Cl/Au(100) with 0.7 Cl atoms nm⁻² adsorbed on the originally clean surface, reaction HCl(g) → Cl(surface) + 1/2 H2(g), lateral cell area of 1.34 nm² by r²SCAN+rVV10 (remark: this method missed its lab check) → avg. reaction energy, zero to current coverage -0.61 eV
O/Ag(100) with 12.0 O atoms nm⁻² adsorbed on the originally clean surface, reaction O(g) → O(surface), lateral cell area of 1.33 nm² by rev-vdW-DF2//r²SCAN+rVV10 (remark: r2SCAN+rVV10 missed its lab check; a rebuilt layer, which a real surface needn't reach) → avg. reaction energy, zero to current coverage -3.55 eV
fluorinated anatase TiO2(101), with 5.2 terminal F and 5.2 bridging F per nm², after adsorbing 5.2 HF per nm², reaction HF(g) → HF(surface, split or whole), lateral cell area of 1.16 nm² by rev-vdW-DF2//r²SCAN+rVV10 (remark: not checked against measurements; a rebuilt layer, which a real surface needn't reach) → avg. reaction energy, zero to current coverage -0.70 eV, mean energy of reaction for raising the coverage from 3.4 per nm² to this value -0.71 eV
initially bare rutile SnO2(110), after replacing 0.8 O per nm² by S, reaction O(surface) + H2S(g) → S(surface) + H2O(g), lateral cell area of 1.29 nm² by rev-vdW-DF2//r²SCAN+rVV10 (remark: not checked against measurements; sensitive to the slab's thickness) → avg. reaction energy, zero to current coverage -0.68 eV
initially bare Rh(100), after adsorbing 7.0 I per nm², reaction HI(g) → I(surface) + 1/2 H2(g), 1.15 nm² cell by rev-vdW-DF2//r²SCAN+rVV10 (remark: r2SCAN+rVV10 missed its lab check; r2SCAN+rVV10's magnetism here may be an artefact) → avg. reaction energy, zero to current coverage -2.07 eV
GaN(10-10):OH,H (one OH per top Ga, one H per top N) with 6.1 OH nm⁻² → Br, reaction OH(surface) + 1/2 Br2(g) → Br(surface) + 1/2 O2(g) + 1/2 H2(g), lateral cell area of 0.99 nm² by r²SCAN+rVV10 (remark: not checked against measurements) → avg. reaction energy, zero to current coverage 1.55 eV
Ge(100) slab with I surface coverage of 1.6 atoms per square nanometre, built from the bare p(2×2) surface with buckled dimers, reaction 1/2 I2(g) → I(surface), lateral cell area of 1.28 nm² by rev-vdW-DF2//r²SCAN+rVV10 (remark: r2SCAN+rVV10 missed its lab check on metals) → avg. reaction energy, zero to current coverage -1.48 eV
Br/ZrN(100) with 7.2 Br atoms nm⁻² adsorbed on the originally clean surface, reaction 1/2 Br2(g) → Br(surface), lateral cell area of 0.84 nm² by RPBE//r²SCAN+rVV10 (remark: not checked against measurements) → avg. reaction energy, zero to current coverage -1.89 eV, mean energy of reaction for raising the coverage from 4.8 per nm² to this value -1.16 eV